Computed values

* LaRhGa (P63/mmc), neutral La vacancy, 24-atom cell: DFT (PBEsol) (remark: doubtful: the average over energy may be far from the value at the Fermi level itself, and can even change the other way) density of states N(E) averaged over approximately E$_F$ ± 0.4 eV 0.677 states/eV per atom